DFT results

When an Al atom (bonded to 2 C and Cl, and to O of the surface) of intact adsorbed AlMe2Cl on dehydrated a-SiO2 (strained, exposed Si sites, 1.4 free OH nm⁻²) (coverage 0.69 per nm²) is calculated with r2SCAN+rVV10 (remark: one small patch, and a learned potential made the glass; the surface is metastable, as it has a lower form; at best metastable, as a reacted form is lower), the bond length Al-C is 1.94 Å, the bond length Al-Cl is 2.34 Å, the bond length Al-O (to the surface) is 1.82 Å and the height above the adsorbate-free surface's top heavy atom is 1.1 Å.